First-principles data

alpha-quartz SiO₂, complex formed by an Al dopant on a Si site and a Hf dopant on a Si site, charge 0, spin 1/2, about C1 symmetry, nucleus: O with 1 Si at 1.62 Å and 1 Al at 1.73 Å, 2.38 Å from the atom with the most spin | r2SCAN on HSE06 geometries (remark: HSE06, which gave the structure, may spread the hole too far) | quadrupolar coupling constant χ of oxygen-17: 3.98 MHz | local spin population from Voronoi analysis: 0.293 electrons
amorphous Ga-Zn oxide (Ga:Zn = 1:2), Zn atom (with a share of the trapped electrons; neighbours O at 1.94, 2.11 and 2.26 Å; nearest metal Zn at 2.37 Å; 3.62 Å from the defect) at interstitial H (charge -1; as a hydroxyl; nearest metals Ga at 2.3 Å, Zn at 2.4 Å, Ga at 2.6 Å, Ga at 2.7 Å and Zn at 2.8 Å) | LAK ΔSCF on r2SCAN geometries (remark: not checked against measurements; a learned potential made the glass; it may ionize in a larger cell; metals trap two of the electrons, and in HSE06 such forms are almost never as stable as charge +1; without the cell's charged background, about 0.2 eV higher per unit of positive charge) | ΔBE(Zn 2p) relative to the Zn mean in the defect-free film: -0.50 eV
reaction Al(C2H5)* → Al* + C2H5* on Al-terminated D023-ZrAl3(110) | rev-vdW-DF2 (remark: this method missed its lab check) | E_TS − E_IS, with the adsorbed reactant as initial state: 0.77 eV
wurtzite ZnO, Bi dopant on a Zn site, charge +2, spin 1/2, about C3v symmetry, nucleus: Bi with 4 O at 2.10 to 2.11 Å, part of the defect, 2.1 Å from the atom with the most spin | DD-PBE0 on HSE06 geometries (remark: the isotropic part lacks core polarization) | isotropic ²⁰⁹Bi hyperfine coupling a: 19177 MHz | b for ²⁰⁹Bi (A∥ = a + 2b): 11.7 MHz
water attack on cluster-modeled Al₂O₃ (Al(OH)F(H₂O)-OAl(OH)₂(H₂O)) with Al-O bond rupture in aqueous solution, 3 further explicit waters, in pure water, hydrolysis | ωB97M-V/SMD//B3LYP-D4 (remark: this method missed its lab check; the metal has fewer neighbors than in many solids, so may react far more easily than its film; the metal may hold too few waters; ωB97M-V's barriers on metals are below measured ones; forms with a further bridge, which can be much lower, were left out) | ΔG‡(25 °C, largest rise from reactants or any earlier minimum): 46.3 kJ/mol | log10 k (Eyring, per bond, k in s⁻¹, 25 °C, pure water): 4.7
monoclinic Ga₂O₃, complex formed by a missing Ga atom and a H interstitial defect, on the Ga site with 4 O neighbours at a mean 1.84 Å, net spin 1 μB at charge -1 and 0 μB at charge -2, in a metastable form at charge -2 | DD-r2SCAN | mass-weighted structural difference ΔQ = (Σ m_i ΔR_i²)^½ between charge states -1 and -2: 2.45 amu^½ Å | largest atom displacement on changing charge state, -1/-2: 0.18 Å
polar orthorhombic HfO₂ (space group Pca2_1) with compensating V_O on 1.56% of O sites and La on 6.25% of cation sites, the dopants filling adjacent cation planes normal to the b axis in turn, stress-free, Hf30La2O63 cell, uniform polarization reversal with the polar and spacer layers swapping roles | r2SCAN+rVV10 (remark: not checked against measurements; another path to the same state is lower) | energy barrier for polarization reversal: 97.3 meV per formula unit
Ta (Im3̄m), zirconium atoms randomly occupying tantalum lattice sites, 3.0 per 100 lattice sites | DFT (PBEsol) | typical Zr–Zr nearest-neighbor distance: 4.73 Å | typical nearest-neighbor distance from Zr to Ta: 2.88 Å | typical Ta–Ta nearest-neighbor distance: 2.82 Å
a single Zn adatom on Ru(0001) | r2SCAN+rVV10 (remark: this method missed its lab check on barriers; the program warned about an electronic state) | E_d (hopping, easiest direction): 0.100 eV
hydrolysis of the Ge–O bond of Ge(OH)F₂-OSiH₃ (a cluster model of SiGe oxide) in aqueous solution, 3 further explicit waters, in pure water, associative path | r2SCAN-D4/SMD//B3LYP-D4 (remark: this method missed its lab check; the change with temperature is unreliable) | log10 k (Eyring, per bond, k in s⁻¹, 80 °C, pure water): 8.2 | log10 k (Eyring, per bond, k in s⁻¹, 160 °C, pure water): 9.0
Ir atom inserted into amorphous WO₃, charge +3, mean over cells | DFT (r2SCAN) (remark: a learned potential made the glass) | q_Bader(Ir) at the starting point of migration: 1.68 e | net magnetic moment (spin) before the hop: 1 μB | nearest-neighbor distance of Ir in the initial state of migration: 1.92 Å | strain energy of the glass in the initial state of migration: 4.02 eV
the second transition state in the aqueous cleavage of the Si-N bond of Si(SiH3)2(NH2)-NHSiH3 (a cluster model of silicon-rich nitride) by water (helped by H3PO4), 3 further explicit waters, etchant at 1 mol/L, associative path; at this point: H transfer | B3LYP-D4/C-PCM | Si(central)–N(leaving) bond length: 1.823 Å | absolute value of the imaginary frequency: 965 1/cm
OH-on-Ga, H-on-As terminated GaAs(110) at one adsorbate per top atom, etch step *Ga + *OH + HCl(g) → *Ga-Cl + H2O(g) (HCl turning OH into H2O), 1.35 nm² cell | ωB97M-V//r2SCAN+rVV10 (remark: not checked against measurements; the surface is metastable, as it has a lower form) | E_rxn, isolated reactants to isolated products: -0.84 eV | reaction energy before product desorption, relative to the separated reactants: -1.24 eV | desorption energy of the volatile product: 0.40 eV
zinc-blende GaP (F4̄3m), complex formed by a N dopant on a P site and a missing Ga atom, charge -1, C3v symmetry, local vibrational mode: the 2nd highest of 2, in a phonon gap | PBEsol at r2SCAN's lattice (remark: its lab check passed, but had no case like this; the cell may be too small) | harmonic frequency calculated in the 64-atom host supercell with one k-point: 290 1/cm
rutile SnO₂, complex formed by a Ta dopant on a Sn site and a Zn dopant on a Sn site, charge 0, spin 1/2, about Cs symmetry, nucleus: Sn with 6 O at 2.03 to 2.09 Å, 4.82 Å from the atom with the most spin, mean of 2 alike | DD-PBE0 on HSE06 geometries (remark: the isotropic part lacks core polarization) | a_iso(¹¹⁹Sn): 13.0 MHz | ¹¹⁹Sn dipolar hyperfine coupling T (A∥ = a_iso + 2T): -0.86 MHz
bare (0001) β-Si₃N₄, C atom (bonded to 2 F and 2 C; C-F 1.33 Å, C-C 1.57 to 1.58 Å; one of 3 alike) of intact adsorbed octafluorocyclobutane, coverage 0.67 per nm² | HSE06 ΔSCF on r2SCAN+rVV10 geometries (remark: its lab check passed, but had no case like this; the surface is metastable, as it has a lower form; at best metastable, as a reacted form is lower; less sure, as electrons probably drifted into a level that the hole pulls down) | C 1s core ionization energy (relative to the vacuum level of the surface with no adsorbate, calibrated using one experimental peak): 297.15 eV